Calculated properties

With r²SCAN, we obtain for the diamond (111)–Ti2Ga3 interface an interface energy of 2.86 J/m². Calculations on cubic scandium oxide (100) on an orthorhombic indium(I) iodide (010) substrate with r2SCAN+rVV10 yield a work of separation of 1.12 J/m², a shortest distance across of 2.17 Å and an interface dipole of -1.89 eV. Calculations on the cubic erbium antimonide (100)/silica (001) [P41212] interface with r2SCAN+rVV10 with HSE06 band edges (remark: this method failed a lab check: a barrier's change between two metals on one substrate; 4f levels left out) yield an electron barrier of 2.44 eV and a hole barrier of 5.12 eV. Calculations on AuGa on β-Ga2O3(001) with r²SCAN yield an interface energy of 1.10 J/m². With r2SCAN+rVV10, we obtain for Pnma GeSe(100) on Pmn21 Te2SO7(110) a work of separation of 0.31 J/m², a shortest distance across of 2.51 Å and an interface dipole of -0.52 eV. With r²SCAN, we obtain for RuB2 on ZnO(0001) an interface energy of 0.37 J/m². Calculations on Y3Ir on amorphous HfO2 with r²SCAN (remark: a learned potential made the glass; this method failed a lab check: effective work function on HfO₂) yield an effective work function of 3.286 eV. With r²SCAN, we obtain for the silicon (110)–cobalt disilicide interface an interface energy of 1.08 J/m². Calculations on the AlB2-type yttrium disilicide (10-10)/orthorhombic Bi2TeO6 (111) interface with r2SCAN+rVV10 with HSE06 band edges (remark: this method failed a lab check: a barrier's change between two metals on one substrate) yield an electron barrier of 0.07 eV and a hole barrier of 2.90 eV. Calculations on a trigonal thulium oxysulfide (0001)/cubic barium fluoride (111) junction with r2SCAN+rVV10 with HSE06 band edges (remark: 4f levels left out) yield a valence offset (film less substrate) of 4.42 eV and a conduction offset (film less substrate) of -0.29 eV. Calculations on P-4m2 InGaAs2(100) [zincblende (110)] on Pnma CaSnO3(001) with r2SCAN+rVV10 with HSE06 band edges yield a valence offset (film less substrate) of 3.68 eV and a conduction offset (film less substrate) of 0.04 eV. With HSE, we obtain for Bi substituting for Si at the NiSi2(001)/Si(001) interface (1.69·10¹⁴ at./cm²) (remark: an idealized interface; the same calculation in r2SCAN failed its lab check) an energy relative to the main interface site (in place of Si, in the interior of Si) of 0.18 eV, an energy relative to the main interface site (in place of Si, in the third atomic layer of Si) of 0.00 eV and an energy relative to the main interface site (in place of Si, in the interior of NiSi2) of 1.45 eV. With r2SCAN+rVV10, we obtain for a MoxW1−xS2 (x = 0.25)/SiH van der Waals heterostructure a binding energy of 9.95 meV/Å², a spacing of 2.687 Å and an interface dipole of 0.022 eV. Calculations on cubic hafnium nitride (100) on a zircon-type yttrium orthovanadate (110) substrate with r2SCAN+rVV10 (remark: this method failed a lab check: work of separation) yield a work of separation of 1.68 J/m². Calculations on niobium (110) bonded to yttrium fluoride (010) (β-YF3 structure) with r2SCAN+rVV10 with HSE06 band edges yield an electron barrier of 3.30 eV. With r2SCAN+rVV10, we obtain for titanium dioxide (101) [P42/mnm] on a fcc rhodium (111) substrate (remark: an idealized interface; this method failed its lab check) an inverse interface capacitance with frozen ions of -1.5 m²/F and an added equivalent oxide thickness with frozen ions of -0.5 Å.